DFT results

Q: What does r2SCAN+rVV10 give for HgLi2GeTe4 in I-42m?
A: The formation energy from the elements is -0.49 eV/atom.

Q: What does r2SCAN+rVV10 give for K2SnCl4 in Cc?
A: The formation energy from the elements is -1.85 eV/atom.

Task: estimate the r2SCAN result for TiMg4N4 in Cmcm.
Answer: bulk modulus 138 GPa

Q: What does r2SCAN give for LaB2C2 in P4/mbm?
A: The modulus of rigidity is 120 GPa and the Young modulus is 291 GPa.

Q: What does r2SCAN give for orthorhombic disodium chromate(010) surface (treated as non-magnetic)?
A: The ionization energy is 7.09 eV.

Q: What does r2SCAN+rVV10 give for the (0001) surface of CsZr4N5 in R3m?
A: The surface energy is 0.28 J/m².

Q: What does r2SCAN give for the (111) surface of TiIrPt2 in P4/mmm?
A: The surface energy is 2.26 J/m².

Q: What does r2SCAN+rVV10 give for ordered Ba0.75Sr0.25Ag2SiS4(211) surface in P-42m (remark: perhaps lowered by a distortion)?
A: The surface energy is 0.72 J/m².

Q: What does r2SCAN give for CaNiO3 in P6322?
A: The bulk modulus is 121 GPa.

Q: What does r2SCAN give for Ta2Ca2C3(31-1) surface in C2/m?
A: The surface energy is 1.00 J/m².

Task: estimate the HSE06 result for Ga6ZnGe2S14 in C2.
Answer: computed E_gap 2.84 eV

Q: What does r2SCAN give for In5Cu4Ti in Cmmm?
A: The average volume per atom is 18.1 A^3/atom.